Computed values

DFT-r2SCAN predicts that Ni12Sn3Sb2 (I4mm) has a calculated density of 9.25 g/cm^3, an energy relative to the most stable decomposition products of 24 meV/atom, an E_coh of 4.29 eV per atom and an electronic DOS g(EF) of 0.43 per eV per atom.
r²SCAN+rVV10 predicts that HfNH (R-3m) has a calculated density of 10.20 g/cm^3 and an E_coh of 5.90 eV per atom.
DFT-r2SCAN gives LiCdPO4 (Pnma, orthorhombic) a calculated density of 4.40 g/cm^3, an energy relative to the most stable decomposition products of -1 meV/atom and an E_coh of 4.74 eV per atom.
DFT-r2SCAN gives PrNb6Sn6 (P6/mmm) a calculated density of 8.32 g/cm^3, an energy relative to the most stable decomposition products of -24 meV/atom and an electronic DOS g(EF) of 0.19 per eV per atom.
r²SCAN+rVV10 gives TlZnAsS3 (Cmce, orthorhombic) a calculated density of 5.21 g/cm^3, an energy relative to the most stable decomposition products of 16 meV/atom and an E_coh of 3.25 eV per atom.
r²SCAN+rVV10 gives NaBaSb (P6_3/mmc, hexagonal) a calculated density of 4.53 g/cm^3, an energy relative to the most stable decomposition products of 38 meV/atom and an E_coh of 3.08 eV per atom.
DFT-r2SCAN gives LaCoGe (P4/nmm, tetragonal) (no spin) a calculated density of 7.27 g/cm^3, an E_coh of 4.71 eV per atom and an electronic DOS g(EF) of 0.725 per eV per atom.
DFT-r2SCAN gives ScHfF7 (P4_2nm, tetragonal) a calculated density of 4.78 g/cm^3 and an E_coh of 5.97 eV per atom.
r²SCAN+rVV10 gives CoSn17Se35F (Cm, monoclinic) a calculated density of 5.78 g/cm^3, an energy relative to the most stable decomposition products of 18 meV/atom and an E_coh of 3.43 eV per atom.
DFT-r2SCAN predicts that Si3O5Br2 (I-4, tetragonal) has a calculated density of 2.06 g/cm^3, an energy relative to the most stable decomposition products of 50 meV/atom and an E_coh of 5.53 eV per atom.
DFT-r2SCAN gives wadeite-type potassium tetrasilicate a calculated density of 3.07 g/cm^3, an energy relative to the most stable decomposition products of -6 meV/atom and an E_coh of 5.93 eV per atom. When K2Si4O9 (phase not stated) is measured, the density is 2.335 g/cm³.
r²SCAN+rVV10 predicts that CuBeSeI (P-4m2, tetragonal) has a calculated density of 5.33 g/cm^3, an energy relative to the most stable decomposition products of 165 meV/atom and an E_coh of 3.45 eV per atom.
DFT-PBE predicts that L21 Cu2ZrAl has a calculated density of 6.67 g/cm^3, an energy relative to the most stable decomposition products of -4 meV/atom, an E_coh of 4.54 eV per atom and an electronic DOS g(EF) of 0.33 per eV per atom.
DFT-r2SCAN gives MgCu4In (F-43m, cubic) a calculated density of 7.68 g/cm^3, an energy relative to the most stable decomposition products of -26 meV/atom, an E_coh of 3.41 eV per atom and an electronic DOS g(EF) of 0.42 per eV per atom.
DFT-PBE gives Ir2B2O (I4/mmm, tetragonal) a calculated density of 9.98 g/cm^3, an energy relative to the most stable decomposition products of 303 meV/atom, an E_coh of 6.66 eV per atom and an electronic DOS g(EF) of 0.58 per eV per atom.
r²SCAN+rVV10 predicts that BaSi2 (barium silicide) (P6/mmm, hexagonal) has a calculated density of 4.32 g/cm^3, an energy relative to the most stable decomposition products of 43 meV/atom, an E_coh of 4.38 eV per atom and an electronic DOS g(EF) of 0.59 per eV per atom. As measured, BaSi2 (orthorhombic BaSi2 type, Pnma) has a density of 3.54 g/cm³.